First-principles data

r2SCAN+D3(BJ) gives monoclinic GaGeKS2Se2 (#5) a formation energy of -0.84 eV/atom. LAK gives rhombohedral Ba-Mg-Au-Ag compound BaMgAuAg (#160) a formation energy of -0.46 eV/atom. r²SCAN gives tetragonal Mg5OTe4 (#119) a formation energy of -1.26 eV/atom. PBEsol gives triclinic ordered Sr1.5Ca2.5RuN4 (#1) a formation energy of -0.64 eV/atom. r2SCAN+rVV10+SOC gives trigonal ZnCd2Hg3Te6 (zinc cadmium mercury telluride) (#156) a formation energy of -0.34 eV/atom. PET-OMAD-S (machine-learned potential) gives hexagonal BaCuP (barium copper phosphide) (#187) a formation energy of -0.75 eV/atom. PET-OMat-S (machine-learned potential) predicts that tetragonal Y-Zn-Ga compound Y3Zn2Ga (#123) has a formation energy of -0.46 eV/atom. PBEsol predicts that Mg4S2SeTe (Cm) has a formation energy of -1.19 eV/atom. rev-vdW-DF2 gives rhombohedral ordered PbS0.375Se0.125Te0.5 (#166) a formation energy of -0.58 eV/atom. LDA predicts that tetragonal ordered Cs0.25Rb0.75MgBi (#107) (remark: doubtful: it includes the strain energy of another functional's geometry) has a formation energy of -0.54 eV/atom. MS-PBEl gives ScInGaAl (Pmmm) (remark: doubtful: it includes the strain energy of another functional's geometry) a formation energy of -0.41 eV/atom. vdW-DF3-opt1 gives trigonal La-Ca-Cu-Ga compound LaCaCu2Ga2 (#164) a formation energy of -0.42 eV/atom. RPA@r2SCAN gives TiRhAl (P63/mmc) a formation energy of -0.77 eV/atom. HSE06 gives Cs3Au2I (P4/mmm) (remark: doubtful: it includes the strain energy of another functional's geometry) a formation energy of -0.74 eV/atom. r2SCAN+D3(BJ)-ATM gives tetragonal RbLiWO4 (rubidium lithium tungsten oxide) (#82) a formation energy of -2.41 eV/atom. r²SCAN predicts that tetragonal Zn-Sc-Zr compound ZnScZr2 (#99) has a formation energy of -0.17 eV/atom. rMS-RPBEl gives Li3Zn (P-6m2) (remark: doubtful: the cell isn't fully relaxed) a formation energy of -0.02 eV/atom. r²SCAN predicts that Eu4STe3 (C2/m) has a formation energy of -2.08 eV/atom. PBEsol gives HfWN (P31m) a formation energy of -0.89 eV/atom. OFR2 gives orthorhombic HfMoSi (hafnium molybdenum silicide) (#46) a formation energy of -0.54 eV/atom. MACE-MPA-0 (machine-learned potential) gives monoclinic ZnCdSn3O8 (zinc cadmium tin oxide) (#8) a formation energy of -1.64 eV/atom. PET-OMat-S (machine-learned potential) gives orthorhombic Mo-Al compound Mo2Al (#63) a formation energy of -0.11 eV/atom. r²SCAN predicts that SrAl2S4 (I422) has a formation energy of -1.69 eV/atom. r2SCAN+SOC predicts that trigonal AsB4N2P (#156) has a formation energy of -0.14 eV/atom.